Simulation summary

At the EAM (force field) level, the (001) surface of NiAu6Cu5 (Immm) (11.9 Å film) shows a surface energy per unit area of 1.3 J m⁻².
According to hybrid DFT (HSE06), the (0001) surface plane of BeO (P6_3/m) (5.5 Å thick layer) has a surface energy per unit area of 1.2 J m⁻².
According to r2SCAN+SOC, the (10-10) surface plane of Hf2ScN3 (P-3m1) (11.0 Å thick layer) (remark: doubtful: it includes the strain energy of another functional's geometry) has a surface energy per unit area of 3.1 J m⁻².
At the hybrid DFT (HSE06) level, the (11-20) surface plane of Ni2SrF6 (P-31m) (7.8 Å thick layer) shows a surface energy per unit area of 0.6 J m⁻².
At the DFT (r2SCAN) level, the (010) surface of VCr3 (Cmcm) (8.0 Å film) shows a surface energy per unit area of 3.4 J m⁻².
According to r2SCAN+rVV10, the (010) surface plane of CdAuKS2 (P2/c) (16.0 Å thick layer) has a surface energy per unit area of 0.6 J m⁻².
According to PET-MAD-S 1.6 (machine-learned potential), the (100) surface plane of InIr2Hf (I4/mmm) (6.4 Å thick layer) has a surface energy per unit area of 2.1 J m⁻².
At the DFT (LDA) level, the (010) surface plane of ordered Cd0.5Zn0.5O (Pna2_1) (6.9 Å thick layer) (remark: doubtful: it includes the strain energy of another functional's geometry) shows a surface energy per unit area of 1.1 J m⁻².
At the r2SCAN+D3(BJ)-ATM level, the (10-10) surface plane of Cu2Ti (P6/mmm) (14.5 Å thick layer) shows a surface energy per unit area of 2.6 J m⁻².
According to SevenNet-0 (machine-learned potential), the (11-20) surface of CaVGe3 (P63/mmc) (6.1 Å film) has a surface energy per unit area of 1.0 J m⁻².
According to PET-OMat-S (machine-learned potential), the (001) surface of TiAl12 (Im-3) (3.8 Å film) has a surface energy per unit area of 1.1 J m⁻².
According to TM, the (110) surface plane of ZrCs2Cl4Br2 (C2/m) (12.7 Å thick layer) (remark: doubtful: it includes the strain energy of another functional's geometry) has a surface energy per unit area of 0.1 J m⁻².